compound; space group; system; functional; remark; result
a-InGaZnO4 (low density, 5.53 g/cc); -; "O atom (bonded to 1 In and 3 Zn; 3.12 Å from the defect) at interstitial H (charge +1; as a hydroxyl; nearest metals Zn at 2.4 Å, Ga at 2.7 Å, Zn at 2.8 Å, Ga at 2.8 Å and Zn at 2.9 Å)"; LAK on r2SCAN geometries; "such values missed their lab check; a learned potential made the glass"; oxygen-17 quadrupolar coupling C_Q 2.85 MHz
reaction Zr(CH3)* + H* → Zr* + CH4* on Al-terminated D023-ZrAl3(110); -; -; rev-vdW-DF2; this method puts whole depositions too far uphill; energy of reaction with all species adsorbed separately 0.23 eV
SiH3SiH2–H bond-breaking step Si2H6* → SiH3SiH2* + H* on Si-terminated NbSi2(10-12) with 3.9 N(CH3)2 nm⁻² preadsorbed; -; slab cell with a surface area of 1.53 nm²; optB88-vdW//rev-vdW-DF2; "not checked against measurements; the layer rearranges into a higher form than its reference, and a lower one may exist; an adsorbed state may be short-lived; the surface itself rearranges"; energy of reaction with all species adsorbed separately -0.88 eV
wurtzite Al0.67Sc0.33N(0001) capacitor with short-circuited Mo(110) electrodes; -; 8 cation planes thick, ordered alloy with zigzag chains of the rarer cation, bcc Mo strained to fit the film, abrupt single-domain model, with W in place of the metal of the electrode's first plane at its top interface, polarized away from the top interface, at the interface that the polarization points away from; r2SCAN+rVV10; not checked against measurements; "interlayer spacing between the last cation layer of the film and the first electrode layer 2.58 Å; corrugation of the electrode plane nearest the film 0.27 Å; area-normalized Bader charge of the adjacent half-electrode 3.33 e/nm²; average net charge on the film's outermost nitrogen atoms from Bader analysis -2.01 e; height of the film's outermost N atom relative to its last cation plane 0.90 Å"
MgO; Fm-3m; Cu on Mg's site, charge 0, spin 1/2, about D4h symmetry, nucleus: Mg with 6 O at 2.09 to 2.17 Å, 4.2 Å from the atom with the most spin, mean of 2 alike; HSE06 hybrid DFT; the isotropic part lacks core polarization; "²⁵Mg principal hyperfine coupling constant of smallest magnitude -1.12 MHz; principal value of A(²⁵Mg) with the second-largest magnitude -1.12 MHz; ²⁵Mg principal hyperfine coupling constant of largest magnitude -1.87 MHz"
transition state of the gas-phase abstraction reaction between Ga(CH3)3 and CF3 to give Ga(CH2)(CH3)2 and CHF3; -; doublet reaction channel; ωB97X-D3(BJ); -; "absolute value of the imaginary frequency 1640 cm^-1; overall charge on the first reactant's atoms by Hirshfeld (stockholder) partitioning 0.04 e; integrated spin density on the atoms of reactant 1 0.49"
amorphous Ga-Zn oxide (Ga:Zn = 1:5); -; "O atom (bonded to 2 Ga and 1 Zn; 2.78 Å from the defect) at an O vacancy holding one H (charge +1; as H on metal; the missing O was bonded to 1 Ga and 3 Zn; nearest metals Ga at 1.8 Å, Zn at 2.1 Å, Zn at 2.6 Å, Zn at 2.8 Å and Ga at 3.2 Å)"; r2SCAN meta-GGA; "not checked against measurements; a learned potential made the glass; without the cell's charged background, about 0.2 eV higher per unit of positive charge; with the core hole its sign may differ"; "initial-state oxygen 1s core-electron binding energy minus its mean value in the film without defects 0.23 eV; initial-state O 1s core-level shift (CLS) from the same atom's binding energy in the pristine structure -0.06 eV"
gaseous SbH2(NHtBu)⁻; -; doublet, anion of: (tert-butylamido)dihydridoantimony; ωB97X-D3(BJ); the ion is at best metastable; "maximum Hirshfeld spin population on a single terminal H atom bonded to the central Sb 0.09; Hirshfeld spin population of the NHtBu ligand 0.28"
non-crystalline In-Zn oxide of metal composition In:Zn = 5:1; -; "O atom (bonded to 3 In and 1 Zn; 2.31 Å from the defect) at interstitial H (charge -1; as H on metal; nearest metals In at 1.8 Å, In at 2.2 Å, In at 2.8 Å, In at 3.0 Å and In at 3.3 Å)"; HSE06 on r2SCAN geometries; "such values missed their lab check; a learned potential made the glass; the structure isn't a minimum in HSE06; usually not the lowest form at this charge"; oxygen-17 quadrupolar coupling C_Q 4.60 MHz
4H-SiC; P63mc; F on C's site next to a vacancy of C, on the quasi-cubic site of C and the quasi-cubic site of C, net spin 0 μB at charge +3 and 1 μB at charge +2, in a metastable form at charge +3; HISS; such barriers missed their lab check, and real ones can be far lower; "Marcus electron-capture barrier, q = +3 1.30 eV; classical barrier for hole capture at charge state +2 (configuration-coordinate diagram) 0.21 eV; non-radiative hole-capture barrier by Marcus theory, starting from charge state +2 0.15 eV"
HCOOH* → HCOO* + H* on Rh(111) at a MeCp precoverage of 1.9 nm⁻²; -; slab cell with a surface area of 1.57 nm²; harmonic transition-state theory on rev-vdW-DF2; "this method missed its lab check on clean surfaces' barriers; any barrier to entering the layer is left out"; log10 of the unblocked reaction probability per gas-surface encounter at 300 °C (no blocking by the layer) 0.0
dimolybdenum carbide; Pbcn; Mn_i diffusion, a < c < b; r2SCAN meta-GGA; -; "manganese Bader net charge in the minimum-energy state 0.07 e; m_Mn, lowest-energy state 1.83 Bohr magnetons; ground-state relaxation volume 12.4 Å³; shortest Mn-C distance in the lowest-energy state 2.17 Å; shortest Mn-Mo distance in the lowest-energy state 2.33 Å"
AlN(10-10), with one OH on each top Al and one H on each top N; -; band of the O-H stretch of weakly hydrogen-bonded OH bonded to Al (one mode per cell) at the reacting site after the step O-H* + SiMe3(NMe2) → O-SiMe3* + HNMe2, 0.9 nm² cell; r2SCAN+rVV10; the product may have lower forms; "average length of the bonds undergoing the stretching vibration 0.961 Å; interatomic force constant along the bond axis, from the Cartesian Hessian 49.5 eV/Å²; length of the H···C hydrogen bond 2.34 Å"
molybdenum disilicide; I4/mmm; boron trapped by the molybdenum vacancy, B neighbouring 4 Si and 3 Mo, vacancy creation included, B from B2H6 precursor giving off H2, Mo removed to its elemental phase; PBEsol on rescaled r2SCAN geometries; "not checked against measurements; vacancy energies converge slowly with the cell's size in this crystal"; "E_sol (no ZPE) 5.37 eV; ZPE-corrected solution energy (ZPE from r2SCAN) 5.06 eV"
zinc-blende SiGe; F-43m; Sb on Si's site next to a vacancy of Si, an ordered alloy, net spin 0 μB at charge +1 and 1 μB at charge 0; r2SCAN meta-GGA; "the same atoms are lower as another defect; the spin is unsure; such values missed their lab check"; 0 K emission peak width (FWHM) for capture of a CBM electron by the +1 charge state 0.03 eV
Al7BN8; Cm; Co replacing B, ordered alloy; r2SCAN meta-GGA; -; "unpaired electron count at charge +2 0.0; unpaired electron count at charge +1 5; unpaired electron count at charge 0 4; unpaired electron count at charge -1 3; unpaired electron count at charge -2 2; Co site-projected magnetic moment inside the PAW augmentation sphere, defect charge +1 3.01 Bohr magnetons"